First-principles data

[r2SCAN+rVV10] La3SnC (Pm-3m): density = 6.46 g/cm³, energy above competing phases = -22 meV/atom, cohesive energy = 5.40 eV/atom, states at Fermi level = 0.48 per eV per atom
[GGA-PBEsol] Pd4Cu3Zn (Im-3m): density = 10.78 g/cm³, states at Fermi level = 0.24 per eV per atom; vs lab value: Pd4Cu3Zn (bortnikovite, tetragonal, P4/mmm): density = 11.16 g/cm³ (calculated from X-ray cell, natural mineral)
[r²SCAN] AgBiTi2O6 (I4mm): density = 6.64 g/cm³, cohesive energy = 5.46 eV/atom
[r2SCAN+rVV10] NaLiCl2 (P4/mmm): density = 2.17 g/cm³, energy above competing phases = 35 meV/atom, cohesive energy = 3.45 eV/atom
[r²SCAN] LuCu2Ge2 (I4/mmm): density = 9.19 g/cm³, energy above competing phases = 6 meV/atom, cohesive energy = 4.44 eV/atom, states at Fermi level = 0.18 per eV per atom
[r²SCAN] Ba2MgF6 (Fm-3m): density = 5.16 g/cm³, energy above competing phases = 64 meV/atom, cohesive energy = 5.24 eV/atom
[r²SCAN] Zn2SnGeO6 (R3): density = 6.54 g/cm³, energy above competing phases = 61 meV/atom, cohesive energy = 4.44 eV/atom
[r2SCAN+rVV10] YRh3Ga2 (Imma): density = 8.94 g/cm³, energy above competing phases = 19 meV/atom, cohesive energy = 5.47 eV/atom, states at Fermi level = 0.49 per eV per atom
[r2SCAN+rVV10] cinnabar-type mercury selenide: density = 8.89 g/cm³, energy above competing phases = -157 meV/atom, cohesive energy = 1.98 eV/atom; vs lab value: HgSe (F-43m): cohesive energy = 1.82 eV per atom (298 K); HgSe (tiemannite, F-43m): density = 8.266 g/cm³
[r²SCAN] Sr2TaReO6 (Fm-3m): density = 8.25 g/cm³, cohesive energy = 6.37 eV/atom, states at Fermi level = 0.12 per eV per atom
[r²SCAN] K3Lu(BO3)2 (P-3m1): density = 3.88 g/cm³, energy above competing phases = -34 meV/atom, cohesive energy = 5.71 eV/atom
[r²SCAN] AcC2 (I4/mmm): density = 7.30 g/cm³, cohesive energy = 6.51 eV/atom, states at Fermi level = 0.32 per eV per atom
[r²SCAN] Mo3Re (Fm-3m): density = 12.77 g/cm³, energy above competing phases = 24 meV/atom, cohesive energy = 6.09 eV/atom, states at Fermi level = 0.90 per eV per atom
[r2SCAN+rVV10] AuZrTe5 (Cmcm): density = 6.84 g/cm³, energy above competing phases = 18 meV/atom, cohesive energy = 3.68 eV/atom, states at Fermi level = 0.23 per eV per atom
[r²SCAN] Os6B7H (P63/mmc): density = 15.25 g/cm³, cohesive energy = 6.92 eV/atom, states at Fermi level = 0.239 per eV per atom
[r2SCAN+rVV10] Cs2NaScH6 (Fm-3m): density = 3.17 g/cm³, energy above competing phases = 25 meV/atom, cohesive energy = 2.50 eV/atom
[r2SCAN+rVV10] LaAcBr2 (P-3m1): density = 7.26 g/cm³, energy above competing phases = 52 meV/atom, cohesive energy = 4.31 eV/atom, states at Fermi level = 0.42 per eV per atom
[r²SCAN] BaOsGe3 (I4mm): density = 8.35 g/cm³, energy above competing phases = 104 meV/atom, cohesive energy = 4.65 eV/atom, states at Fermi level = 0.44 per eV per atom
[r²SCAN] Sr2CuSe (P3m1): density = 4.23 g/cm³, energy above competing phases = 56 meV/atom, cohesive energy = 3.67 eV/atom, states at Fermi level = 0.21 per eV per atom
[GGA-PBEsol] Th3HgC (Pm-3m): density = 12.04 g/cm³, states at Fermi level = 0.76 per eV per atom
[r²SCAN] Ca2Ti3O8 (Cmm2): density = 3.44 g/cm³, energy above competing phases = 62 meV/atom, cohesive energy = 6.51 eV/atom
[r²SCAN] Cs2SiSb2 (Ibam): density = 4.09 g/cm³, energy above competing phases = 33 meV/atom, cohesive energy = 2.69 eV/atom
[r2SCAN+rVV10] KPd2H4 (I4/mmm): density = 4.02 g/cm³, energy above competing phases = 190 meV/atom, cohesive energy = 2.78 eV/atom, states at Fermi level = 0.20 per eV per atom
[r2SCAN+rVV10] TaNbO4Cl2 (P2_1/m): density = 5.38 g/cm³, energy above competing phases = 20 meV/atom, cohesive energy = 6.24 eV/atom
[r2SCAN+rVV10] LiTiCoSi (F-43m): density = 5.12 g/cm³, energy above competing phases = -12 meV/atom, cohesive energy = 4.68 eV/atom
[r²SCAN] Na6SnSb (P-6m2): density = 2.61 g/cm³, energy above competing phases = 32 meV/atom, cohesive energy = 1.90 eV/atom, states at Fermi level = 0.37 per eV per atom
[r²SCAN] Ca3Mg3Te2O12 (R3): density = 4.59 g/cm³, energy above competing phases = 46 meV/atom, cohesive energy = 4.95 eV/atom
[r2SCAN+U] SrNiF6 (R-3): density = 4.55 g/cm³, energy above competing phases = -96 meV/atom
[r²SCAN] LaGeSi (P6_3/mmc): density = 5.75 g/cm³, states at Fermi level = 0.688 per eV per atom
[r²SCAN] La3GaN (Imma): density = 6.40 g/cm³, cohesive energy = 4.84 eV/atom, states at Fermi level = 0.49 per eV per atom
[GGA-PBE] PtAlSi (F-43m): density = 8.33 g/cm³, energy above competing phases = -32 meV/atom, cohesive energy = 5.24 eV/atom, states at Fermi level = 0.35 per eV per atom
[GGA-PBEsol] LaAu2Al2 (I4/mmm): density = 9.47 g/cm³, states at Fermi level = 0.49 per eV per atom